{"formula": "gas-phase ligand exchange Mo(CH2CHCH2)Cp(CO)2 + AlH3 → MoH(CH2CHCH2)(CO)2 + AlH2Cp", "xc": "PW6B95-D3(BJ)//ωB97X-D3(BJ)", "remark": "not checked against measurements", "ΔrH(298 K) [kJ/mol]": 197.3}
{"formula": "gas-phase reaction HfI4 + Si(CH3)(OSiH3)3 → Hf(CH3)I3 + SiI(OSiH3)3", "case": "second reactant: a molecular model of a methyl; surface modeled: a low-k organosilicate", "xc": "ωB97M-V//ωB97X-D3(BJ)", "remark": "not checked against measurements", "ΔrH(298 K) [kJ/mol]": 100.0, "reaction Gibbs energy ΔrG at 100 °C and 1 bar [kJ/mol]": 86.8, "reaction Gibbs energy ΔrG at 200 °C and 1 bar [kJ/mol]": 83.1, "reaction Gibbs energy ΔrG at 300 °C and 1 bar [kJ/mol]": 79.4, "reaction Gibbs energy ΔrG at 400 °C and 1 bar [kJ/mol]": 75.5}
{"formula": "amorphous SiBCN with 8% H and one added Ca atom", "case": "electron chemical potential at midgap", "xc": "PBEsol on r2SCAN geometries", "remark": "not checked against measurements; the glass is a bond-switching model; no lower charge was tried; the guest binds to a flaw of the glass in some cells", "q of the most stable charge state [e]": 0.00}
{"formula": "Pd (single atom) / free-standing 1L h-BN with tetravacancy (1 N + 3 adjacent atoms missing)", "xc": "RPBE on r2SCAN+rVV10 geometries", "remark": "not checked against measurements; the top is a crossing of two electronic states; assumes that the spin changes freely; leaving the opening costs more", "energy barrier for passing through the monolayer from the landing site [eV]": 0.06}
{"formula": "amorphous phase of InGaZnO4 (270 K/ps quench)", "case": "In atom (with a share of the trapped electrons; neighbours O at 2.09, 2.16, 2.18 and 2.19 Å; nearest metal Ga at 2.88 Å; 1.9 Å from the defect) at an O vacancy (charge 0; the missing O was bonded to 2 In, 1 Ga and 1 Zn; nearest metals Ga at 1.6 Å, In at 1.9 Å, Zn at 2.0 Å, In at 2.3 Å and In at 3.6 Å)", "xc": "HSE06 on r2SCAN geometries", "remark": "such values missed their lab check, which had only other elements; a learned potential made the glass", "¹¹⁵In NMR quadrupolar coupling parameter C_Q [MHz]": 151, "asymmetry parameter η of the electric field gradient tensor": 0.81}
{"formula": "CCHCO adsorbed on Ni(111)", "xc": "rev-vdW-DF2", "d_min(C–Ni), adsorbate C to surface Ni [Å]": 1.82, "d_min(O–Ni), adsorbate O to surface Ni [Å]": 2.02, "largest C-C bond length inside the adsorbate [Å]": 1.45, "C–H bond length in the adsorbate [Å]": 1.10, "C–O bond length in the adsorbate [Å]": 1.27}
{"formula": "4H-silicon carbide", "case": "B at the Si position, 4H polytype, charge -1, C3v symmetry, local vibrational mode: the highest of 3, mostly of atoms other than the defect's B, in a phonon gap", "xc": "HSE06 at r2SCAN's lattice", "remark": "its lab check passed, but had no case like this", "harmonic wavenumber [cm⁻¹]": 726}
{"formula": "a-InGaZnO (In:Ga:Zn = 2:1:1)", "case": "In atom (neighbours O at 2.11, 2.12, 2.14 and 2.16 Å; nearest metal Zn at 2.84 Å; 1.92 Å from the defect) with the most spin in its sphere at an O vacancy (charge +1; the missing O was bonded to 3 In and 1 Zn; nearest metals In at 1.9 Å, Zn at 2.2 Å, In at 2.3 Å, In at 2.4 Å and Ga at 3.3 Å)", "xc": "r²SCAN", "remark": "not checked against measurements; a learned potential made the glass; this method's Ga and In couplings were 30 to 70% too small in two measured radicals; the isotropic part lacks core polarization; this form is never the stable one in HSE06", "a_iso(¹¹⁵In) [MHz]": 2824, "¹¹⁵In HFCC (smallest-magnitude principal component) [MHz]": 2749, "¹¹⁵In hyperfine coupling tensor principal component (intermediate in magnitude) [MHz]": 2752, "largest-magnitude eigenvalue of the In-115 hyperfine matrix [MHz]": 2971}
{"formula": "gaseous COI2⁻", "case": "doublet, anion of: diiodooxocarbon", "xc": "ωB97X-D3(BJ)", "harmonic normal-mode frequency no. 1 of 6 counted from the lowest [cm⁻¹]": 46, "harmonic normal-mode frequency no. 2 of 6 counted from the lowest [cm⁻¹]": 144, "harmonic normal-mode frequency no. 3 of 6 counted from the lowest [cm⁻¹]": 158, "harmonic normal-mode frequency no. 4 of 6 counted from the lowest [cm⁻¹]": 159, "harmonic normal-mode frequency no. 5 of 6 counted from the lowest [cm⁻¹]": 430, "harmonic normal-mode frequency no. 6 of 6 counted from the lowest [cm⁻¹]": 2047}
{"formula": "alpha-aluminum oxide", "sg": "R-3c, No. 167", "case": "La at the Al position paired with C at the O position, charge 0, C1 symmetry, atom: the defect's C, with 1 O, 3 Al and 1 La as neighbours", "xc": "r²SCAN", "single-atom spring constant k_max along the stiffest direction with all other atoms clamped [eV/Å²]": 36.0, "on-site IFC (intermediate axis, other atoms fixed) [eV/Å²]": 26.1, "self-force constant along the softest principal axis with the rest of the lattice frozen [eV/Å²]": 16.7}
{"formula": "a-Si4O5N2", "case": "one H2 molecule, lowest-energy site in one cell, centered 2.83 Å from the nearest atom of the pristine glass, shortest contact H–O 2.67 Å", "xc": "r2SCAN+rVV10", "remark": "not checked against measurements; a learned potential made the glass", "solution energy E_sol (gas-phase reference, negative = bound) [eV]": -0.13, "ZPE correction to E_sol [eV]": 0.08}
{"formula": "monoclinic HfO2(001) slab supported on non-crystalline SiO2", "case": "O atom (bonded to 1 Si at 1.64 Å and 2 Hf at 2.15 to 2.19 Å; 2.4 Å from the defect's centre; 0.2 Å into the amorphous SiO2 from the interface) at an O vacancy (charge -1; spin moment 1 μB; 0.5 Å into the monoclinic HfO2 from the interface) in a stack", "xc": "HSE", "remark": "one small model of the interface", "ground-state O partial charge from intrinsic atomic orbitals [e]": -0.85}